Crystal, Symmetry, Theory, States at the Fermi level [per eV per atom]
Sc6CoAs2, P-62m, r2SCAN, 0.54
Ga2 Ge1 Pd5, "Pbam, orthorhombic", r2SCAN, 0.38
P1 Sb1 Sc3, "Pmmn, orthorhombic", r2SCAN, 0.55
Co2 La1 Si1, "Cmcm, orthorhombic", r2SCAN, 0.52
Mg1 Ni2 Sn1, "P63/mmc, hexagonal", r2SCAN, 0.46
Ba2SrTaO6, C2/m, r2SCAN, 0.64
Pt1 Te5, "Cmmm, orthorhombic", r2SCAN+rVV10, 0.24
Ir2 Mg2 P1, "P4/mbm, tetragonal", r2SCAN, 0.47
Au2 Fe1 Pd6, "C2/m, monoclinic", r2SCAN, 0.56
Ir5 Nb2 Rh1, "Pbam, orthorhombic", r2SCAN, 0.33
Co2 Ir1 Ru1 Ta2 Zn2, "P-4m2, tetragonal", r2SCAN, 0.28
Ba6 N1 Pt1, "P-31m, trigonal", r2SCAN+rVV10, 0.59
B1 Mn1 O1 P1, "Pmc21, orthorhombic", r2SCAN, 0.065
Ga2 In1 Ti6, "P42/mnm, tetragonal", r2SCAN, 0.39
Ca1 La1 Pt2, "Fm-3m, cubic", r2SCAN, 0.45
Co1 Hf1 Ni1 Zr1, "F-43m, cubic", r2SCAN, 0.77